1. low-density a-InGaZnO4 (ρ = 4.75 g/cm³), O atom (bonded to 3 In and 1 Zn; 3.13 Å from the defect) at an O vacancy (charge +2; the missing O was bonded to 2 In and 2 Zn; nearest metals Zn at 1.9 Å, Zn at 2.3 Å, In at 2.3 Å, In at 3.0 Å and Zn at 3.3 Å): LAK on r2SCAN geometries (remark: such values missed their lab check; a learned potential made the glass; the structure isn't a minimum in HSE06; includes a lasting rearrangement of the glass) quadrupole coupling C_Q of ¹⁷O -3.20 MHz